Calculated properties

When [IrCl5(H2O)]²⁻ in aqueous solution (octahedral structure, 2S + 1 = 1) is calculated with B3LYP-D4/C-PCM with 12 explicit outer waters, the mean Ir–Cl bond distance is 2.400 Å, the average Ir–OH₂ bond length is 2.104 Å, the count of donated hydrogen bonds to outer-sphere water is 2 and the number of solute–outer water hydrogen bonds with the solute as acceptor is 9.